DFT results

* the reactant complex of the gas-phase insertion SnCl2 + GeH2 → Sn(GeH2Cl)Cl, singlet: PBE0-D3(BJ)//ωB97X-D3(BJ) (remark: not checked against measurements) enthalpy relative to the separated reactants at 298 K -129.3 kJ/mol
* product complex of the gas-phase abstraction Ru(CH2CHCH2)2(cod) + CH3 → Ru(cyclo[CH2CH2CHCHCH2CHCHCH])(CH2CHCH2)2 + CH4, doublet; cod: 1,5-cyclooctadiene: r²SCAN-D4//ωB97X-D3(BJ) (remark: not checked against measurements) enthalpy relative to the separated reactants at 298 K -64.8 kJ/mol
* product complex of the gas-phase abstraction Ru(Me-amd)2(CO)2 + OH → Ru(CH3NC(CH3)NCH2)(Me-amd)(CO)2 + H2O, doublet; Me-amd: N,N'-dimethylacetamidinate: PBE0-D3(BJ)//ωB97X-D3(BJ) (remark: not checked against measurements) enthalpy relative to the separated reactants at 298 K -161.7 kJ/mol
* reactant complex of the gas-phase ligand exchange Ir(Me-amd)(CO)2 + SiH2Cl2 → IrCl(CO)2 + SiH2ClN(C(CH3)(NCH3))(CH3), singlet; Me-amd: N,N'-dimethylacetamidinate: PBE0-D3(BJ)//ωB97X-D3(BJ) (remark: not checked against measurements) enthalpy relative to the separated reactants at 298 K -24.5 kJ/mol
* product complex of the gas-phase ligand exchange Ti(CH3CH(CH3)O)4 + Si2H6 → TiH(CH3CH(CH3)O)3 + CH3CH(CH3)OSiH2SiH3, in the singlet electronic state: r²SCAN-D4//ωB97X-D3(BJ) (remark: not checked against measurements) enthalpy relative to the separated reactants at 298 K 29.3 kJ/mol
* reactant complex of the gas-phase abstraction Rh(EtCp)(cod) + CH3 → Rh(cyclo[C(CH2CH2)CHCHCHCH])(cod) + CH4, doublet; cod: 1,5-cyclooctadiene: PW6B95-D3(BJ)//ωB97X-D3(BJ) (remark: not checked against measurements) enthalpy relative to the separated reactants at 298 K -3.8 kJ/mol